In the lab, undoped Zn2SiO4 (willemite, R-3) shows a band gap of 5.4 eV. We ran PBEsol on Si-site Au (AuSi) in Zn2SiO4 in I-42d (site fraction 1/4) and found that its calculated max. energy gap near EF is 0.860 eV and its calculated ε(lowest unoccupied) − ε(highest occupied) is 0.102 eV.
When a (110)-oriented film of NbNi2Sn (about 11 Å thick, with aluminum in place of the outermost tin) is calculated with HSE06, the electronic density of states near the Fermi level (within about 0.2 eV) is 0.418 states/eV per atom.